According to PET-OMat-S (machine-learned potential), a Ta2Nb2Mn(110) slab (#139) (8.9 Å slab) has a surface energy of 2.17 J/m².